DFT results

PBEsol run on Cd3Zn3S5Se (#156) (remark: doubtful) finished: mean electronic dielectric constant ε_∞ = 6.489, isotropically averaged refractive index n(λ → ∞) = 2.547
PBEsol run on Fe4HgPb (#187) finished: computed E_g = 0.00 eV
HSE06 run on Sn2GeTe3S2Se (#156), with the lattice vectors of Sn2PtTe3S2Se finished: computed E_g = 0.00 eV
LDA run on cubic K2SnCl6 (Fm-3m) finished: computed minimum direct band gap = 2.172 eV
LDA run on Ge2Ga2Se5 (P-3m1) finished: density of states N(E) averaged over approximately E_F ± 0.2 eV = 0.202 states/eV per atom
PET-OMat-S (machine-learned potential) run on AlB2-type ZrB2 (P6/mmm) finished: bulk modulus B_0 = 226 GPa; vs experiment: bulk modulus 215 GPa (AlB2 type)
PW91 run on MoN (#189), with the lattice vectors of TaN finished: density of states N(E) averaged over approximately E_F ± 0.2 eV = 0.993 states/eV per atom
PBE run on WMo3S8 (#187) (remark: doubtful: it includes the strain energy of another functional's geometry) finished: formation enthalpy = -0.90 eV per atom
PBE run on FePtPdNi (Pmm2), +1.2% biaxial strain in the (001) plane finished: density of states N(E) averaged over approximately E_F ± 0.4 eV = 0.975 states/eV per atom, DOS spin polarization near E_F = -54.13 %, largest on-site spin moment = 3.176 μ_B, E_strain = 2.476 meV/atom, average in-plane stress (σ_xx + σ_yy)/2 (tensile > 0) = 2.419 GPa
SevenNet-l3i5 (machine-learned potential) run on ScBi2GaO6 (#146) finished: lowest Γ-point phonon frequency excluding acoustic modes (imaginary reported as negative) = 78.88 cm^-1
PBE run on Ba2FeTaO6 (#123), biaxially strained by -3% in the (001) plane, cell otherwise fixed (remark: not the ground state) finished: computed E_g = 0.00 eV
PET-OMAD-S (machine-learned potential) run on In3GaSe4 (#97) finished: lowest Γ-point phonon frequency excluding acoustic modes (imaginary reported as negative) = -46.52 cm^-1